DFT results

slab model of the orthorhombic Pca21 ZrO2 (011) surface (free-standing, 8 cation layers), polar axis along c, under -3% biaxial strain, 1 OH⁻ adsorbed on the positive surface and 1 H⁺ on the negative surface per 36 Å² cell / r2SCAN+rVV10 (remark: not checked against measurements; it may have no barrier to the lower form; only metastable) / bond length averaged over cation layer 1 counting inward from the face toward which the polarization points 2.076 Å / bond length averaged over cation layer 2 counting inward from the face toward which the polarization points 2.118 Å / bond length averaged over cation layer 3 counting inward from the face toward which the polarization points 2.133 Å / bond length averaged over cation layer 4 counting inward from the face toward which the polarization points 2.130 Å / bond length averaged over cation layer 5 counting inward from the face toward which the polarization points 2.155 Å / bond length averaged over cation layer 6 counting inward from the face toward which the polarization points 2.162 Å
M-phase (P21/c) HfO2 (001) film with 8 layers of metal ions and vacuum on both sides, 2 O replaced by 2 F apiece on each surface per 26 Å² cell / r2SCAN+rVV10 (remark: not checked against measurements) / average bond length in cation layer 1 from the surface (averaged over both surfaces) 2.074 Å / average bond length in cation layer 2 from the surface (averaged over both surfaces) 2.128 Å / average bond length in cation layer 3 from the surface (averaged over both surfaces) 2.125 Å / average bond length in cation layer 4 from the surface (averaged over both surfaces) 2.125 Å
a free-standing (100) film of 6 cation layers cut from polar orthorhombic (Pca21) Hf0.5Zr0.5O2, polar axis c, Hf and Zr in alternate planes, with 1 × (O replaced by NH) on each face per 26 Å² cell / r2SCAN+rVV10 (remark: not checked against measurements) / bond length averaged over cation layer 1 counting inward from the face toward which the polarization points 2.068 Å / bond length averaged over cation layer 2 counting inward from the face toward which the polarization points 2.117 Å / bond length averaged over cation layer 3 counting inward from the face toward which the polarization points 2.129 Å / bond length averaged over cation layer 4 counting inward from the face toward which the polarization points 2.129 Å / bond length averaged over cation layer 5 counting inward from the face toward which the polarization points 2.119 Å / bond length averaged over cation layer 6 counting inward from the face toward which the polarization points 2.067 Å